Simulation summary

crystal; space group; system; method; theoretical band-gap energy [eV]
Mg5S4Te; I-4m2; +1.5% biaxial strain in the (001) plane; hybrid DFT (HSE06); 2.66
Nb3 Ta1 Ti2; P3m1; -; optB88-vdW; 0.00
Al4 C1 O2 S2; Cmc2_1; -; hybrid DFT (HSE06); 2.65
Al2 Ga1 In2 P5; I-4m2; +1.5% shear strain between [110] and [001]; DFT-PBEsol; 1.39